DFT results

Crystal; Method; Hirshfeld partial charge on Mo in the reaction product [e]
gas-phase oxidative addition Mo(EtCp)2 + CH3OH → MoH(CH3O)(EtCp)2; ωB97X-D3(BJ); 0.48